Simulation summary

Crystal  Space group  Method  Remark  top zone-centre optical mode [cm^-1]
ScInSn  Cmcm  PET-MAD-S 1.6 (machine-learned potential)  without LO-TO splitting  225
Hg₃ZnTe₄  Amm2, No. 38  GGA-PBEsol  without LO-TO splitting  159
PbCdSe₂  I4̄2d, No. 122  GGA-PBEsol  without LO-TO splitting  171
ZrAuSb  Pnma, No. 62  PET-OMat-S (machine-learned potential)  without LO-TO splitting  173